First-principles data

Calculations on the gas-phase dissociation HfHCl2 → HfCl2 + H with ωB97M-V//ωB97X-D3(BJ) (remark: not checked against measurements) yield a bond dissociation energy at 0 K of 2.92 eV. Calculations on Zn at the Σ3 (111)[1-10] symmetric tilt grain boundary in bcc Mo (1.45 solute atoms per nm²) with DFT-r2SCAN (remark: this method missed its lab check) yield a segregation energy from its most stable site in bulk Mo (negative if bound) (most stable site) of -0.61 eV. Calculations on the reaction O-H* + Mo(NtBu)2(NMe2)2 → O-Mo(NtBu)2(NMe2)* + HNMe2 (Mo(NtBu)2(NMe2)2 = bis(tert-butylimido)bis(dimethylamido)molybdenum) on methylated amorphous SiO2 with 2.8 Si-CH3/nm² and 1.4 OH/nm² (model of SiOCH) (1.45 nm² cell, gas at 10 Pa) with transition-state theory on HSE06-D3(BJ)//r2SCAN+rVV10 (remark: r2SCAN+rVV10 missed its lab check on sticking probabilities; one patch of a glass that a learned potential made; the slab may have a lower form) yield a log10 of the net rate per site in s⁻¹, ignoring competing reactions (150 °C) of 4.2, a log10 of the net rate per site in s⁻¹, ignoring competing reactions (250 °C) of 4.0, a log10 of the net rate per site in s⁻¹, ignoring competing reactions (350 °C) of 3.4 and a log10 of the net rate per site in s⁻¹, ignoring competing reactions (450 °C) of 2.5. Calculations on Ge_In in bixbyite In2O3 (Ia-3, #206) (S6-symmetric In site, charge +1, no free-carrier scattering, 1e20 defects/cm³) with HSE06 (partly with r2SCAN force constants) + T-matrix and Boltzmann transport (remark: the same calculation in r2SCAN missed its lab check on dopants that give free carriers; the defect's scattering is probably a little low) yield a mean phonon-defect scattering rate (0.5 THz) of 0.0065 ns⁻¹, a mean phonon-defect scattering rate (1 THz) of 0.10 ns⁻¹, a mean phonon-defect scattering rate (1.5 THz) of 0.55 ns⁻¹, a mean phonon-defect scattering rate (2 THz) of 1.9 ns⁻¹, a mean phonon-defect scattering rate (3 THz) of 18 ns⁻¹ and a mean phonon-defect scattering rate (4 THz) of 40 ns⁻¹.